DFT results

With RPBE//r2SCAN+rVV10, we obtain for the removal of one surface atom as SiBr(g) on initially bare Si(111), with adatoms and rest atoms (2×2), after adsorbing 2.0 HBr per nm² (1.53 nm² cell) (remark: not checked against measurements; a rebuilt layer, which a real surface needn't reach; an upper bound) a removal energy (at the easiest site found, with any ligands taken from the surface) of 4.22 eV.
Calculations on the removal of one surface atom as GeCl(g) on Ge(111), with one Cl on each top Ge atom, after adsorbing 2.4 O per nm² (1.25 nm² cell) with RPBE//r2SCAN+rVV10 (remark: not checked against measurements; a rebuilt layer, which a real surface needn't reach; an upper bound) yield a removal energy (at the easiest site found, with any ligands taken from the surface) of 1.37 eV.
With HSE06//r2SCAN+rVV10, we obtain for the removal of one surface atom as CF2(g) on diamond(111), with one H on each top C atom, after replacing 18.3 H per nm² by F (surface area of 0.88 nm² per cell) (remark: not checked against measurements; an upper bound) a removal energy (at the easiest site found, with any ligands taken from the surface) of 7.86 eV.